Task: estimate the RPBE result for Pd (space group Fm-3m) (remark: doubtful).
Answer: density of electronic states g(E) within roughly 0.4 eV on either side of the Fermi level 1.627 states/eV per atom